DFT results

According to transition-state theory on rev-vdW-DF2//r2SCAN+rVV10, the reaction Cu-[C4H11Si]* + HfCl4 → Cu-HfCl3* + [C4H11Si]Cl at a full inhibitor layer of butylsilane (bound by SiH3(nBu) → SiC4H11* + ½ H2; 6.1 per nm²), less one molecule per cell, on clean (111) facet of Cu (in-plane cell area 1.48 nm², pressure of the gas 10 Pa) (remark: not checked against measurements; from a constrained structure, not a true saddle; with estimated vibrations) has a lg(r_net / s⁻¹) per site, competing pathways excluded, T = 150 °C of -24.0, a lg(r_net / s⁻¹) per site, competing pathways excluded, T = 250 °C of -19.4 and a lg(r_net / s⁻¹) per site, competing pathways excluded, T = 350 °C of -16.3.